r2SCAN meta-GGA run on CsAg3S2 (C2/m) finished: high-frequency dielectric constant ε_∞ = 6.33, ionic contribution to the dielectric constant = 6.88, refractive index = 2.52, linear birefringence = 0.367, below-gap reflectance = 0.186, optical polarizability = 22.4 Å³ per formula unit
HSE06 hybrid DFT run on chalcopyrite-type LiPN2 finished: high-frequency dielectric constant ε_∞ = 3.91, refractive index = 1.98, linear birefringence = 0.040, below-gap reflectance = 0.108, optical polarizability = 4.37 Å³ per formula unit
r2SCAN meta-GGA run on CaMg2F6 (C2/m, no. 12) finished: high-frequency dielectric constant ε_∞ = 1.93, ionic contribution to the dielectric constant = 4.12, refractive index = 1.39, linear birefringence = 0.019, below-gap reflectance = 0.027, optical polarizability = 6.64 Å³ per formula unit; vs experiment: CaMg2F6 (phase not stated): refractive index = 1.411 (at 589 nm, greatest principal value)
HSE06 hybrid DFT run on Ag2CuMnO4 (P2/m, no. 10) finished: high-frequency dielectric constant ε_∞ = 6.79, refractive index = 2.61, linear birefringence = 0.245, below-gap reflectance = 0.198, optical polarizability = 15.1 Å³ per formula unit
r²SCAN and r²SCAN+rVV10 run on monoclinic potassium hexachlorostannate(IV) finished: high-frequency dielectric constant ε_∞ = 2.81, ionic contribution to the dielectric constant = 2.79, refractive index = 1.68, linear birefringence = 0.003, below-gap reflectance = 0.064, optical polarizability = 21.8 Å³ per formula unit; vs experiment: K2SnCl6 (Fm-3m): refractive index = 1.6717 (single crystal, at 486.1 nm)
HSE06 hybrid DFT run on Ba3BiFe2O8 (P-3m1, no. 164) finished: high-frequency dielectric constant ε_∞ = 5.29, refractive index = 2.30, linear birefringence = 0.051, below-gap reflectance = 0.155, optical polarizability = 32.9 Å³ per formula unit
r2SCAN meta-GGA run on Na2Mg2FeH8 (Pbam) finished: high-frequency dielectric constant ε_∞ = 3.56, ionic contribution to the dielectric constant = 6.07, refractive index = 1.89, linear birefringence = 0.150, below-gap reflectance = 0.094, optical polarizability = 13.9 Å³ per formula unit
HSE06 hybrid DFT run on gamma-trizinc bis(orthophosphate) finished: high-frequency dielectric constant ε_∞ = 2.70, refractive index = 1.64, linear birefringence = 0.043, below-gap reflectance = 0.059, optical polarizability = 13.8 Å³ per formula unit
HSE06 hybrid DFT run on Lu2Hf2O7 (C2/m) finished: high-frequency dielectric constant ε_∞ = 3.29, refractive index = 1.81, linear birefringence = 0.060, below-gap reflectance = 0.084, optical polarizability = 17.7 Å³ per formula unit
r²SCAN and HSE06 run on Gd2ZnTiO6 (P21/c, no. 14) finished: high-frequency dielectric constant ε_∞ = 4.61, ionic contribution to the dielectric constant = 26.7, refractive index = 2.15, linear birefringence = 0.042, below-gap reflectance = 0.133, optical polarizability = 15.2 Å³ per formula unit
HSE06 hybrid DFT run on C4H8MnN2O6 (C2/c) finished: high-frequency dielectric constant ε_∞ = 2.42, refractive index = 1.56, linear birefringence = 0.200, below-gap reflectance = 0.047, optical polarizability = 15.6 Å³ per formula unit
r2SCAN meta-GGA run on Ca2Bi2O5 (P-1, no. 2) finished: high-frequency dielectric constant ε_∞ = 4.44, ionic contribution to the dielectric constant = 16.6, refractive index = 2.11, linear birefringence = 0.125, below-gap reflectance = 0.127, optical polarizability = 19.0 Å³ per formula unit
r²SCAN and r²SCAN+rVV10 run on elpasolite dicesium sodium yttrium hexachloride finished: high-frequency dielectric constant ε_∞ = 2.70, ionic contribution to the dielectric constant = 4.63, refractive index = 1.64, linear birefringence = 0.000, below-gap reflectance = 0.059, optical polarizability = 26.0 Å³ per formula unit
HSE06 hybrid DFT run on half-Heusler TiNiGe (F-43m, no. 216) finished: high-frequency dielectric constant ε_∞ = 18.9, refractive index = 4.35, linear birefringence = 0.000, below-gap reflectance = 0.392, optical polarizability = 9.07 Å³ per formula unit
HSE06 hybrid DFT run on Ca4Sb2S (I-42d, no. 122) finished: high-frequency dielectric constant ε_∞ = 7.80, refractive index = 2.79, linear birefringence = 0.063, below-gap reflectance = 0.223, optical polarizability = 32.3 Å³ per formula unit
HSE06 hybrid DFT run on Y2Bi2O7 (Cm, no. 8) finished: high-frequency dielectric constant ε_∞ = 4.67, refractive index = 2.16, linear birefringence = 0.107, below-gap reflectance = 0.135, optical polarizability = 20.8 Å³ per formula unit